First-principles data

O3 S1 Y3 in R-3 by r2SCAN meta-GGA → mean phonon frequency (Y) 184 cm-1, mean phonon frequency (O) 406 cm-1, mean phonon frequency (S) 246 cm-1